{"compound": "cubic Tc₇Ce₄Ge₆", "space_group": "Im-3m", "method": "r2SCAN", "magnetic moment [μ_B/atom]": 0.15}
{"compound": "orthorhombic Ta₂Hf₃Ge₂As₂", "space_group": "Pnma", "method": "r2SCAN", "magnetic moment [μ_B/atom]": 0.00}
{"compound": "tetragonal GaInCdS₄", "space_group": "I-4", "method": "r2SCAN+rVV10", "magnetic moment [μ_B/atom]": 0.00}
{"compound": "hexagonal ZnZr₂C", "space_group": "P6₃/mmc", "method": "r2SCAN", "magnetic moment [μ_B/atom]": 0.00}
{"compound": "rhombohedral Bi₄Ti₃Cs", "space_group": "R-3m", "method": "r2SCAN+rVV10", "magnetic moment [μ_B/atom]": 0.00}
{"compound": "cubic Ni₆Bi₄O₁₉", "space_group": "I23", "method": "r2SCAN", "magnetic moment [μ_B/atom]": 0.07}
{"compound": "rhombohedral ReHfCsN₄", "space_group": "R-3m", "method": "r2SCAN+rVV10", "magnetic moment [μ_B/atom]": 0.00}
{"compound": "NbTe", "space_group": "P-6m2", "method": "r2SCAN+rVV10", "magnetic moment [μ_B/atom]": 0.00}
{"compound": "monoclinic Cs₂Hg₂I₄Br₂·H₂O", "space_group": "Pc", "method": "r2SCAN+rVV10", "magnetic moment [μ_B/atom]": 0.00}
{"compound": "cubic Be₃Cd₄Si₃O₁₂Te", "space_group": "P-43n", "method": "r2SCAN", "magnetic moment [μ_B/atom]": 0.00}
{"compound": "cubic Mo₂Ga₃La₃O₁₂", "space_group": "Ia-3d", "method": "r2SCAN", "magnetic moment [μ_B/atom]": 0.00}
{"compound": "InAl4", "space_group": "R-3m", "method": "r2SCAN", "magnetic moment [μ_B/atom]": 0.00}
{"compound": "rhombohedral NbKSe₂", "space_group": "R3m", "method": "r2SCAN+rVV10", "magnetic moment [μ_B/atom]": 0.00}
{"compound": "hexagonal ThGe", "space_group": "P6₃/mmc", "method": "r2SCAN", "magnetic moment [μ_B/atom]": 0.00}
{"compound": "trigonal Sn₆Co₆Fe₆Ba", "space_group": "P-3", "method": "r2SCAN", "magnetic moment [μ_B/atom]": 1.43}
{"compound": "LiSb2Te2", "space_group": "Cm", "method": "r2SCAN+rVV10", "magnetic moment [μ_B/atom]": 0.00}
{"compound": "hexagonal Al₅P₃Te₃", "space_group": "P6₃", "method": "r2SCAN", "magnetic moment [μ_B/atom]": 0.00}
{"compound": "trigonal NbHf₅Sc₂N₈", "space_group": "P-3m1", "method": "r2SCAN", "magnetic moment [μ_B/atom]": 0.00}
{"compound": "cubic CdAu₂Tm", "space_group": "Fm-3m", "method": "r2SCAN", "remark": "4f moments left out", "magnetic moment [μ_B/atom]": 0.00}
{"compound": "orthorhombic PtCoP", "space_group": "Pnma", "method": "r2SCAN", "magnetic moment [μ_B/atom]": 0.00}
{"compound": "tetragonal Zn₂Co₂La₄NaB₂", "space_group": "I4/mmm", "method": "r2SCAN+rVV10", "magnetic moment [μ_B/atom]": 0.00}
{"compound": "AgCu4O5", "space_group": "I4/m", "method": "r2SCAN+rVV10", "magnetic moment [μ_B/atom]": 0.00}
{"compound": "monoclinic MgCaLiSiN₃", "space_group": "C2/m", "method": "r2SCAN", "magnetic moment [μ_B/atom]": 0.00}
{"compound": "pyrochlore V₂Lu₂O₇", "method": "r2SCAN", "magnetic moment [μ_B/atom]": 0.18, "measured": "saturation moment per atom 0.169 μB (pyrochlore, 4.2 K)"}
{"compound": "tetragonal Sn₄Zn₃CdN₈", "space_group": "P-4", "method": "r2SCAN+rVV10", "magnetic moment [μ_B/atom]": 0.00}
{"compound": "orthorhombic Au₃Ca₈Si₁₂", "space_group": "Amm2", "method": "r2SCAN", "magnetic moment [μ_B/atom]": 0.00}
{"compound": "GaAl4As3P2", "space_group": "P21", "method": "HSE06", "magnetic moment [μ_B/atom]": 0.00}
{"compound": "orthorhombic SnSrTe₂", "space_group": "Pmn2₁", "method": "r2SCAN", "magnetic moment [μ_B/atom]": 0.00}
{"compound": "orthorhombic KNO₃", "space_group": "Pmmn", "method": "r2SCAN+rVV10", "magnetic moment [μ_B/atom]": 0.00}
{"compound": "K2Ca3Co8Ge8", "space_group": "I4/mmm", "method": "r2SCAN+rVV10", "remark": "the magnetic order is undecided", "magnetic moment [μ_B/atom]": 0.00}
{"compound": "Li2PoO4", "space_group": "P4122", "method": "r2SCAN", "magnetic moment [μ_B/atom]": 0.00}
{"compound": "monoclinic AlCaNaTeO₆", "space_group": "P2₁", "method": "r2SCAN+rVV10", "magnetic moment [μ_B/atom]": 0.00}